Calculated properties

Task: estimate the r²SCAN result for LaPdO2F in Pnma.
Answer: total magnetic moment per atom 0.0 Bohr magnetons per atom

Q: What does r²SCAN give for KAg3Nb4O12 in Pm?
A: The total magnetic moment per atom is 0.0 Bohr magnetons per atom.

Q: What does r²SCAN+rVV10 give for CsBaSb in Pnma?
A: The total magnetic moment per atom is 0.0 Bohr magnetons per atom.

Task: estimate the r²SCAN+D4 result for BiBr$_3$ in #12.
Answer: total magnetic moment per atom 0.0 Bohr magnetons per atom